DFT-PBEsol run on Cu (space group Fm-3m), adsorbed atomic F on the (100) surface, unreconstructed, with the step along [011], on the vicinal (9 -1 1) surface with terraces 11.4 Å wide, one F per 7.6 Å of step, with F at the step, bonded to 1 Cu of the step's edge and 2 Cu of the step's foot finished: Δz above the unrelaxed step-edge atoms = 0.01 angstrom, in-plane offset Δx from the unrelaxed step edge in the step-down direction = 1.85 angstrom, nearest F–Cu separation = 1.98 angstrom